formula & symmetry & system & method & remark & result \\
\hline
centrosymmetric orthorhombic (Pbcn) HfO$_2$ with Mg dopants on 6.25% and Nb dopants on 12.5% of the metal sites & - & σ = 0, single SQS configuration, Hf$_{26}$Nb$_4$Mg$_2$O$_{64}$ & HSE06 on r²SCAN+rVV10 geometries & not checked against measurements & calculated band gap E$_g$ (counting any defect levels) 4.78 eV \\
Ga dangling bond with N_3 back-bonding and an added Br, near the SiO$_2$/GaN interface on the polar faces & - & depth 0.7 Å in the GaN, Ga-polar (0001) face against SiO$_2$, interface 1 & TASK & one site in one model; one charge is only metastable; a lower structure may be missing; the passivant also bonds to other atoms; a nearby site is lower; a lower state of another sort isn't counted; the same calculation in HSE06 missed its lab check & (+2/+1) charge transition level above the VBM of GaN -0.07 eV \\
MFM capacitor at 0 V (ferroelectric: Pca21 Hf$_{0.5}$Zr$_{0.5}$O$_2$ (111), both electrodes: Pt (111)) & - & 6 cation planes thick, ordered alloy, fcc Pt strained to fit the film, abrupt single-domain model, polarization counted from cubic fluorite, with Ta in place of all the outermost cations and 1/2 O added for each outermost cation at its top interface, polarized toward the top interface & TASK on r²SCAN+rVV10 geometries & not checked against measurements; an electrode reconstructed & out-of-plane electric field E$_z$ inside the film (negative if antiparallel to P) -2.1 MV/cm \\
4H-carborundum & - & Mg$_{\mathrm{Si}}$-N$_{\mathrm{C}}$ associate, 4H polytype, charge 0, spin 1/2, on the hexagonal site of C and the quasi-cubic site of Si, about C1 symmetry, nucleus: Si with 4 C at 1.85 to 1.89 Å, 1.85 Å from the atom with the most spin & HSE06 & the isotropic part lacks core polarization & eigenvalue of A(²⁹Si) closest to zero 28.9 MHz; intermediate-magnitude principal value of the ²⁹Si hyperfine tensor 29.1 MHz; ²⁹Si principal hyperfine coupling constant of largest magnitude 30.3 MHz \\
Al vacancy near the SiO$_2$/Al$_{0.25}$Ga$_{0.75}$N interface, polar faces of Al$_{0.25}$Ga$_{0.75}$N & - & 0.6 Å into the Al0.25Ga0.75N from interface 1, the metal face, (0001), of Al0.25Ga0.75N against SiO2, at a site bonded to 3 N + 1 O, Fermi level at the VBM of Al0.25Ga0.75N, against fcc Al & HSE06 & one site in one model; includes a wider rearrangement of the stack; a hybrid's energy for a metal is a doubtful reference; not checked against measurements & E$_f$ (q = +2) 4.08 eV; E$_f$ (q = +1) 5.76 eV \\
clean (110) facet of RuO$_2$ & - & ordered monolayer of the thiol C4H10S (R-SH → RS* + H*, R = butyl, H* on a surface anion) & r²SCAN+rVV10 on rev-vdW-DF2 geometries & this kind of calculation missed its lab check; r2SCAN+rVV10's magnetism here may be an artefact; at one density or more, without spin, though the layer may be magnetic & packing density with the lowest energy per molecule among 2.55, 3.4 and 5.1 2.55 molecules/nm² \\
the reaction CHCCH(CH)O* → CHCHO* + CHC* on Ir(100) & - & - & harmonic transition-state theory on r²SCAN+rVV10//rev-vdW-DF2 & the same calculation in rev-vdW-DF2 missed its lab check on barriers & base-10 logarithm of the forward reaction rate constant in s⁻¹ at 200 °C 6.0; base-10 logarithm of the forward reaction rate constant in s⁻¹ at 300 °C 7.3; base-10 logarithm of the forward reaction rate constant in s⁻¹ at 400 °C 8.3; log10(k$_{rev}$/s⁻¹) at 300 °C, per site at unit coverages -1.5 \\
amorphous oxide with a metal composition of In:Ga:Zn = 1:4:1 & - & O atom (neighbours Ga at 1.82 Å (which has 4 O), Ga at 1.87 Å (4 O), Ga at 2.19 Å (5 O); 2.62 Å from the defect) at an O vacancy (charge +2; the missing O was bonded to 2 Ga and 1 Zn; nearest metals Ga at 1.6 Å, Ga at 2.4 Å, Zn at 2.7 Å, Ga at 3.0 Å and Ga at 3.5 Å) & r2SCAN & such values missed their lab check; a learned potential made the glass; includes a lasting rearrangement of the glass & ¹⁷O quadrupole coupling constant (C_Q) 6.08 MHz; EFG asymmetry parameter η 0.18 \\
gaseous InMe3(NMe3) & - & name: trimethyl(trimethylamine)indium & binary-encounter-Bethe (BEB) theory on G0W0 levels//ωB97X-D3(BJ) & not checked against measurements & total EI cross section (70 eV) 26.5 Å²; total EI cross section (100 eV) 25.7 Å²; total EI cross section (200 eV) 20.5 Å²; total EI cross section (500 eV) 12.1 Å²; total EI cross section (1000 eV) 7.36 Å² \\
gaseous SeO2Br & - & name: bromodioxoselenium & G0W0@ωB97X-D3(BJ)//ωB97X-D3(BJ) & not checked against measurements & BE of occupied level 1 (levels counted from the highest, degeneracies grouped) 11.1 eV; BE of occupied level 2 (levels counted from the highest, degeneracies grouped) 11.7 eV; BE of occupied level 3 (levels counted from the highest, degeneracies grouped) 11.8 eV; BE of occupied level 4 (levels counted from the highest, degeneracies grouped) 11.8 eV; BE of occupied level 5 (levels counted from the highest, degeneracies grouped) 12.0 eV; BE of occupied level 6 (levels counted from the highest, degeneracies grouped) 12.2 eV \\
clean NiSi(010) (Pnma setting, b the shortest axis) & - & surface Ni atom (bonded to 5 Si, and to Cl of the adsorbate; 0.2 Å above the adsorbate-free surface's top heavy atom) beside reacted WCl5 (split into Cl4W (on Ni and Si) and Cl (on Si)), surface coverage 0.89 nm⁻² & PBEsol ΔSCF on r²SCAN+rVV10 geometries & its lab check passed, but had no case like this; the thin slab distorts; the surface is metastable, as it has a lower form; other products may be lower & Ni 2p3/2 relative binding energy (substrate line set to zero) -1.11 eV \\
heavily doped InGaZnO$_4$ (R3m) in which 1.4×10²¹ thallium atoms per cm³ replace 11.1% of the zinc atoms & - & Ga/Zn layer-ordered crystal, periodic neutral dopants, pristine r2SCAN cell, no SOC & HSE06 on r²SCAN geometries & not checked against measurements & Fermi level relative to the conduction band minimum of the undoped host at the same electron concentration with a jellium background 1.374 eV \\
free-standing ZrO$_2$ slab (parent phase: tetragonal P42/nmc, orientation: (112), cation layers: 8) & - & indexing cell 3.6 Å × 3.6 Å × 5.2 Å, O-to-NH substitution density of 1 per 37 Å² per side & r²SCAN+rVV10 & not checked against measurements; sensitive to the arrangement of H; the k-mesh can miss a band edge & electron affinity measured from the bulk E$_C$ to the mean of the two surface vacuum levels 1.96 eV \\
the reaction Al(CH3CH(CH2)CH3)2(acac)* → Al(CH3CH(CH2)CH3)(acac)* + CH3CH(CH2)CH3* on Al/Cu-terminated η2-CuAl(001) (axes b < c < a) & - & acac: acetylacetonate & RPBE//rev-vdW-DF2 & - & activation energy from the adsorbed reactant 0.55 eV; TS energy vs. gas-phase reactant 0.39 eV \\
1T-HfS2 & P-3m1 & Li on Hf's site & DD-RSH-CAM & - & (+/-) level relative to the valence band maximum 0.41 eV; (+/-) level's depth below the conduction band minimum 1.66 eV; (-/3-) level relative to the valence band maximum 0.98 eV; (-/3-) level's depth below the conduction band minimum 1.08 eV \\
argutite (germanium(IV) oxide) & - & N$_{\mathrm{O}}$, spin state with total moment 0 μB for defect charge +5 and 1 μB for defect charge +4, metastable form of the defect at charge +4 & r²SCAN + one-dimensional multiphonon theory with HSE06 coupling & it has rearranged away from the named sites; the same atoms are lower as another defect; an unsure charge correction; from an extrapolated curve; near or past the s-wave limit, so it only shows fast capture; such values missed their lab check badly, and real capture can be far faster & electron-capture cross section of the +5 charge state at room temperature, direct multiphonon process 1.3e-11 cm² \\